At the HSE06-D3//r²SCAN+rVV10 level, SiH3(NiPr2) adsorbed on amorphous InGaZnO4 with 6.9 OH per nm² (coverage 0.86 per nm², intact) (remark: not checked against measurements; one small patch, and a learned potential made the glass; the surface is metastable, as it has a lower form) shows an adsorption energy (negative if bound) of -0.99 eV.
According to HSE06-D3(BJ)//r²SCAN+rVV10, the ligand transfer F* + AlCl2(CH3) → Cl* + AlFCl(CH3), which hands Cl to a top Hf atom (originally bonded to 5 F and 1 O) on amorphous HfO2 with 6.7 F per nm² (1.19 nm² cell) (remark: not checked against measurements; one patch of a glass that a learned potential made; the surface is metastable, as it has a lower form) has an adsorption energy before reaction (negative if bound) of -2.30 eV, a reaction energy (from the separated reactants to the separated products) of -0.03 eV, a reaction energy (from the separated reactants to the adsorbed products, before desorption) of -2.11 eV and a desorption energy of the gaseous product of 2.08 eV.
According to r²SCAN+rVV10, the reaction [C5H9O2]* + Mo(CO)6 → [C5H9O2]Mo(CO)5* + CO at a full inhibitor layer of pivalic acid (bound by tBuCOOH + OH* → C5H9O2* + H2O; 3.6 per nm²) on amorphous Al2O3 with 7.2 OH per nm² (1.11 nm² cell) (remark: not checked against measurements; one patch of a glass that a learned potential made; the slab has a lower form) has a transition-state energy (relative to the separated reactants) of 1.41 eV, an activation barrier (from the adsorbed state) of 1.78 eV, a reaction energy (from the separated reactants to the adsorbed products) of 1.00 eV and a reaction energy (from the separated reactants to the separated products) of 1.16 eV.
According to optB88-vdW//rev-vdW-DF2, the reaction CHCHCH(O)CHCCC* + O* → CCHCH(O)CHCCC* + OH* on the Ru(10-11) surface (remark: not checked against measurements) has a reaction energy (each species adsorbed separately) of -0.11 eV.
According to r²SCAN+rVV10, the band of the rock of CH3 bonded to C (mixed with the skeletal bend at N bonded to two C and Hf; skeletal bend at Hf bonded to three N and O; the 3rd highest in wavenumber of 3 such; one mode per cell) at the reacting site before the step O-H* + O-Hf(NEtMe)3* → (O)2Hf(NEtMe)2* + HNEtMe (earlier: Hf(NEtMe)4 binds at O-H and loses NEtMe as HNEtMe) on SiO2 (amorphous, surface OH: 4.1 nm⁻²) (cell area 1.5 nm²) (remark: such values missed their lab check in r2SCAN+rVV10; one small patch, and a learned potential made the glass) has a harmonic wavenumber of 445 cm-1 and a harmonic wavenumber with D in place of H of 394 cm-1.
At the transition-state theory on HSE06-D3(BJ)//r²SCAN+rVV10 with a ωB97M-V cluster correction level, the reaction GaCl3(g) → GaCl2* + Cl* (dissociative adsorption) at the two atoms of one dimer (bare Si and bare Si) on otherwise Cl-covered Si(001)-2×1 (2.36 nm² cell) (remark: r2SCAN+rVV10 missed its lab check on barriers; the saddle may be that of another motion) shows a log10 of the rate of crossing the barrier in s⁻¹ (from the gas at 1 Torr, per free site, 800 °C) of 4.4, a log10 of the rate of crossing the barrier in s⁻¹ (from the gas at 1 Torr, per free site, 1000 °C) of 4.0, a log10 of the rate constant of crossing the barrier in s⁻¹ (from the adsorbed state, 400 °C) of 9.4, a log10 of the rate constant of crossing the barrier in s⁻¹ (from the adsorbed state, 600 °C) of 10.2, a log10 of the rate constant of crossing the barrier in s⁻¹ (from the adsorbed state, 800 °C) of 10.7 and a log10 of the rate constant of crossing the barrier in s⁻¹ (from the adsorbed state, 1000 °C) of 11.1.
At the B2GP-PLYP-D3(BJ)//ωB97X-D3(BJ) level, the fragmentation of an isolated GaH3(NH3) molecule into GaH3⁻ and NH3 upon electron attachment (remark: not checked against measurements) shows a thermochemical threshold energy at 0 K of 0.61 eV.